{"compound": "monoclinic Nb2MoTe6", "space_group": "C2/m", "method": "r²SCAN+D3(BJ)", "remark": "doubtful", "DOS near E_F (about ±0.2 eV) [states/eV per atom]": 0.302}
{"compound": "tetragonal CoRh6Au", "space_group": "P4/mmm", "method": "PBEsol", "remark": "not the ground state", "magnetic moment per atom [μB/atom]": 0.0}
{"compound": "orthorhombic RbNa2Bi", "space_group": "Pmmn", "method": "PBEsol", "bulk elastic modulus [GPa]": 12}
{"compound": "monoclinic K2CeCu2S4", "space_group": "C2/m", "method": "HSE06", "calculated bandgap energy [eV]": 1.5}
{"compound": "Cu2CdSnTe4", "space_group": "P1", "method": "r²SCAN+SOC", "DOS near E_F (about ±0.4 eV) [states/eV per atom]": 0.291}
{"compound": "Bi2SbGaS6", "space_group": "R3m", "method": "TPSSh", "calculated bandgap energy [eV]": 1.2}
{"compound": "MgCdS2", "space_group": "P3m1", "system": "+1% biaxial strain in the (10-10) plane", "method": "LDA", "conduction-band effective mass [mₑ]": 0.18}
{"compound": "HfTiPd4", "space_group": "Cmmm", "method": "r2SCAN", "DOS near E_F (about ±0.4 eV) [states/eV per atom]": 0.563}
{"compound": "rhombohedral Sb2Se2Te", "space_group": "R-3m", "system": "at a pressure of 0.5 GPa", "method": "HSE06+D3", "relative change in volume ΔV/V_0 [%]": -1.760}
{"compound": "Pd3InSn2", "space_group": "P-6m2", "method": "r2SCAN", "remark": "doubtful", "ΔE relative to the P6/mmm ordered structure (60% unlike pairs) [meV/atom]": 57.56}
{"compound": "rhombohedral Ti2S3", "space_group": "R-3", "method": "r²SCAN+D3(BJ)-ATM", "DOS near E_F (about ±0.2 eV) [states/eV per atom]": 0.567}
{"compound": "tetragonal Mo3Au2", "space_group": "I4/mmm", "method": "PBEsol", "E_form [eV per atom]": 0.2}